DFT results

Calculations on the reaction PH3 → PH2* + H* (with the H going to the surface's O, opening one of the surface's Si-O bonds) on amorphous SiO2 with 4.1 OH/nm² (1.45 nm² cell) with r²SCAN+rVV10 (remark: one patch of a glass that a learned potential made; the slab has a lower form) yield a H–O separation at the saddle point for the bond that forms of 1.09 angstrom, a P–Si separation at the saddle point for the bond that forms of 2.73 angstrom, a dTS(P–H) of the bond cleaved in the reaction of 1.92 angstrom, a dTS(O–Si) of the bond cleaved in the reaction of 1.79 angstrom, a lower limit on the imaginary-mode wavenumber at the TS of 643 cm⁻¹ and a ZPE correction to the transition-state energy, relative to the separated reactants of -0.02 eV.